{"formula": "Pb3Si5", "sg": "Pmm2", "xc": "PET-MAD-S 1.6 (machine-learned potential)", "elastic Debye temperature [K]": 227.8}
{"formula": "Mo2Ta2C3", "sg": "C2/m", "xc": "r2SCAN-L", "remark": "doubtful: it includes the strain energy of another functional's geometry", "formation energy [eV/atom]": -0.41}